First-principles data

- Fe2PtNiSi4 [Amm2, #38]: OFR2 magnetic moment 0.3 Bohr magnetons per atom
- Co2Ni2Cu3 [Imm2, #44]: PBEsol+DMFT largest long-lived d-shell local moment in the paramagnetic state 1.228 μ_B, max. d-shell μ_inst 1.699 μ_B, mass enhancement factor 3.073
- V8W [I4/mmm, #139]: PET-OMAD-S (machine-learned potential) compression modulus 176 GPa
- Ca4As2HBr [R3m, #160], ordered R3m structure with 30% unlike-atom pairs: r²SCAN (remark: doubtful: the cell's symmetry or starting geometry may have kept it from a lower structure) E_rel (reference: R-3m ordering, 40% unlike pairs) 121.8 meV/atom